Calculated properties

Q: What does r²SCAN give for a (001) slab of orthorhombic TaPt2 (#62)?
A: The surface energy is 2.19 J/m².

Q: What does r²SCAN give for a (118) slab of tetragonal TiPt5Si (#139)?
A: The surface energy is 1.78 J/m².

Task: estimate the r²SCAN result for the (21-30) surface of Pt3Ag2Au3B (P-62m) (remark: perhaps lowered by a distortion).
Answer: surface energy 0.82 J/m²

Q: What does r²SCAN give for a (211) slab of cubic Zr3SnO8 (#215)?
A: The surface energy is 1.39 J/m².